Calculated properties

| Formula | Method | Remark | Result |
|---|---|---|---|
| tetragonal Ba3In2O6(001) on tetragonal GeO2(100) | r²SCAN+rVV10 with HSE06 band edges | - | valence band lineup (film measured from the substrate) 0.48 eV; conduction band lineup (film measured from the substrate) -1.15 eV |
| tetragonal SnO2(101) on monoclinic ScAl3N4(010) [wurtzite (11-20)] | r²SCAN+rVV10 with HSE06 band edges | - | valence band lineup (film measured from the substrate) -0.77 eV; conduction band lineup (film measured from the substrate) -2.96 eV |
| rhombohedral Tl2O(0001) on cubic Rb2S(111) | r²SCAN+rVV10 with HSE06 band edges | - | valence band lineup (film measured from the substrate) -0.57 eV; conduction band lineup (film measured from the substrate) -2.56 eV |
| cubic ZnS(100) on cubic AlP(100), coincidence cell 2 | HSE | - | valence band lineup (film measured from the substrate) -0.26 eV |
| tetragonal AgGaS2(110) on chalcopyrite MgGeP2(110) | r²SCAN+rVV10 with dielectric-dependent hybrid r²SCAN band edges | not checked against measurements | valence band lineup (film measured from the substrate) -0.50 eV; conduction band lineup (film measured from the substrate) -0.12 eV |
| cubic Ge(100) on tetragonal BaHfN2(001) | r²SCAN+rVV10 with HSE06 band edges | - | valence band lineup (film measured from the substrate) 2.05 eV; conduction band lineup (film measured from the substrate) 0.57 eV |
| tetragonal Cu2ZnGeS4(001) on rhombohedral BaSnF6(10-10) | r²SCAN+rVV10 with HSE06 band edges | - | valence band lineup (film measured from the substrate) 6.10 eV; conduction band lineup (film measured from the substrate) 0.01 eV |
| orthorhombic Al2TiO5(010) on monoclinic MgMoO4(010) | r²SCAN+rVV10 with HSE06 band edges | - | valence band lineup (film measured from the substrate) -0.50 eV; conduction band lineup (film measured from the substrate) -0.89 eV |
| F-43m BAs(110) on R-3c Al2O3(01-12) | r²SCAN+rVV10 with HSE06 band edges | - | valence band lineup (film measured from the substrate) 4.72 eV; conduction band lineup (film measured from the substrate) -1.72 eV |
| hexagonal PrBr3(11-20) on tetragonal BAsO4(100) | r²SCAN+rVV10 with HSE06 band edges | 4f levels left out | valence band lineup (film measured from the substrate) 3.71 eV; conduction band lineup (film measured from the substrate) 1.27 eV |
| I-42d MgGeP2(001) on I-42d ZnSnP2(100) | r²SCAN+rVV10 with HSE06 band edges | not checked against measurements | valence band lineup (film measured from the substrate) -0.30 eV; conduction band lineup (film measured from the substrate) 0.07 eV |
| hexagonal LiO(0001) on rhombohedral GaF3(01-12) | r²SCAN+rVV10 with HSE06 band edges | - | valence band lineup (film measured from the substrate) 6.36 eV; conduction band lineup (film measured from the substrate) 2.96 eV |